Computed values

a layer of atomic O on the Al-terminated γ-TiAl(110) surface, indices of the four-atom cell, 4.4 O atoms/nm² by BEEF-vdW on rescaled rev-vdW-DF2 geometries (remark: the same calculation in rev-vdW-DF2 missed its lab check on pure metals) => mean adsorption energy per O atom (O taken from gaseous H2O minus H2, negative if exothermic) -1.82 eV
solid Ni(C14H23)2 (C14H23 has SMILES CC(C)c1cc(C(C)C)c(C(C)C)[cH-]1), molecular crystal, space group P1̄, Z = 1 in the primitive cell by rev-vdW-DF2 => average Ni–C bond length 2.184 Å, intermolecular d_min(C···H) 2.81 Å, minimum intermolecular H–H distance 2.30 Å, minimum intermolecular C–C distance 3.69 Å
SnNiSc (P6̄2m), r2SCAN lattice parameters and atomic positions by HSE06 => average Fermi velocity 6.37 ×10⁵ m/s
GaN (wurtzite), Sc content 16.7% of cation sites, (0001) film, biaxial strain ε = +2%, one quasi-random cation arrangement in a Ga₄₀Sc₈N₄₈ cell by r2SCAN (remark: not checked against measurements) => cell length a 3.307 Å, lattice constant c 5.131 Å
gas-phase reaction ZnCl(OEt) → Zn(OEt) + Cl by ωB97M-V//PBE0-D3(BJ) => bond dissociation enthalpy, ΔH_298 440.1 kJ mol⁻¹, Gibbs free energy of reaction at 298 K and 1 bar 401 kJ mol⁻¹, Gibbs free energy of reaction at 500 K and 1 bar 374 kJ mol⁻¹, Gibbs free energy of reaction at 700 K and 1 bar 346 kJ mol⁻¹
indium–bismuth neutral-atom pair in isolation, lowest-energy electronic solution found by scalar-relativistic r2SCAN => energy gap between the two lowest electronic configurations found at 2 Å 0.56 eV, energy gap between the two lowest electronic configurations found at 2.2 Å 0.06 eV, energy gap between the two lowest electronic configurations found at 2.4 Å 0.55 eV, energy gap between the two lowest electronic configurations found at 2.6 Å 0.25 eV
alpha-Al2O3 (R-3c), F on O's site, charge -1, atom: F with 2 Al at 1.73 to 1.91 Å and 2 O at 2.23 to 2.26 Å, part of the defect by r2SCAN => net Bader charge on F in the ground state -0.97 e
SO2 adsorbed on bare C54-TiSi2(001), coverage 0.64 per nm², reacted: split into 2 × O (on Si and Ti) and S (on Si and Ti), 2 S-O bonds opened by rev-vdW-DF2 (remark: not checked against measurements; the thin slab distorts; the surface is metastable, as it has a lower form; other products may be lower) => E_ads for reactive adsorption from the gas phase (negative if exothermic) -6.67 eV
gaseous [FeBr2]2 by ωB97M-V//PBE0-D3(BJ) (remark: spin-contaminated; a ground state's spin is unsure) => energy of the nonet relative to the singlet 7.8 kJ/mol
4H-carborundum (P6₃mc), diffusion of interstitial zirconium, path: the lowest for long-range travel within one plane, charge +4 by r2SCAN (remark: not checked against measurements) => migration barrier at a hydrostatic volumetric strain of -1.5% 1.846 eV, migration barrier at a hydrostatic volumetric strain of +1.5% 1.880 eV, diffusion barrier at -2% equibiaxial strain in the (001) plane 1.664 eV, diffusion barrier at +2% equibiaxial strain in the (001) plane 1.970 eV, migration energy at -1% strain under uniaxial stress along [100], most favorable orientation 1.799 eV, migration energy at +1% strain under uniaxial stress along [100], most favorable orientation 1.850 eV
A15 triniobium aluminide by RPBE (remark: not checked against measurements; the lattice has imaginary phonons at 295 K in one or more functionals) => G/A (ballistic) across (001) 0.948 ×10¹⁵ S/m², G/A (ballistic) across (110) 0.998 ×10¹⁵ S/m², G/A (ballistic) across (111) 1.01 ×10¹⁵ S/m², ⟨G/A⟩ in the ballistic limit, averaged over all plane normals 0.991 ×10¹⁵ S/m²
gas-phase reaction Al(CH3)3 + cyclo[NHSiH2NHSiH2] → Al(NHSiH2NHSiH2CH3)(CH3)2, second reactant: a molecular model of a silazane ring of two Si; surface modeled: silicon nitride by transition-state theory with Eckart tunneling on ωB97M-V//ωB97X-D3(BJ) (remark: not checked against measurements; a structure keeps a stray imaginary mode; overstated, as the saddle lies below the reactants) => base-10 logarithm of the limiting high-pressure rate constant k_∞ in cm³ molecule⁻¹ s⁻¹ at 100 °C -12.2, base-10 logarithm of the limiting high-pressure rate constant k_∞ in cm³ molecule⁻¹ s⁻¹ at 200 °C -12.9, base-10 logarithm of the limiting high-pressure rate constant k_∞ in cm³ molecule⁻¹ s⁻¹ at 300 °C -13.3, base-10 logarithm of the limiting high-pressure rate constant k_∞ in cm³ molecule⁻¹ s⁻¹ at 400 °C -13.5
Co (cobalt metal) (Fm3̄m), unsupported (111) film with a thickness of 1.8 nm, made, thickness of 9 atomic planes by r2SCAN on rescaled PBEsol geometries (remark: a lower magnetic state may have been missed) => max. site magnetic moment 1.91 Bohr magnetons, minimum local magnetic moment (negative if antiparallel to the largest) 1.87 Bohr magnetons, net magnetic moment per 9-atom cell (sum of atomic moments) 16.99 Bohr magnetons
ZrO₂ in the polar orthorhombic Pca2_1 structure with Gd replacing 3.12% and Ga replacing 3.12% of the cations, charge-balanced by vacancies on 1.56% of the O sites, zero stress, one Zr₃₀GdGaO₆₃ SQS supercell, coherent switching path through the t-phase by HSE06 on r2SCAN+rVV10 geometries (remark: 4f levels left out) => calculated energy gap (at the transition state) 5.3 eV
H-covered Si(001)-2×1 with rebonded SB steps, reaction SiHCl(g) + H* → SiH2Cl* (insertion in a surface bond) at a surface Si atom that is rebonded to a step, lateral cell area of 4.73 nm² by RPBE//r2SCAN+rVV10 (remark: not checked against measurements; other bonds change too; the product isn't quite the equation's) => E_rxn (product vs. separated reactants) -0.22 eV
gaseous CHF3, name: trifluoromethane by ωB97M-V//ωB97X-D3(BJ) => adiabatic ionization energy 13.46 eV